Simulation summary

Q: What does DFT-r2SCAN give for an O atom (bonded to 2 In and 2 Zn; 2.69 Å from the defect) at an O vacancy holding one H (charge -1; as H on metal; the missing O was bonded to 3 In and 1 Zn; nearest metals Zn at 1.7 Å, In at 2.1 Å, In at 2.4 Å, In at 2.5 Å and In at 3.5 Å) in amorphous In-Ga-Zn oxide (In:Ga:Zn = 3:1:2) (remark: such values missed their lab check; a learned potential made the glass; it may ionize in a larger cell; metals trap two of the electrons, and in HSE06 such forms are almost never as stable as charge +1)?
A: The ¹⁷O quadrupole coupling constant (C_Q) is 4.37 MHz and the quadrupole asymmetry parameter η is 0.21.